- Ga2S3 (Cmc21, no. 36), two-dimensional structure, 1-layer: HISS E_vac − E_VBM 7.69 eV
- Cu2CrS4 (I-42m), sheet, 3 layers: r2SCAN+rVV10 E_vac − E_VBM 5.60 eV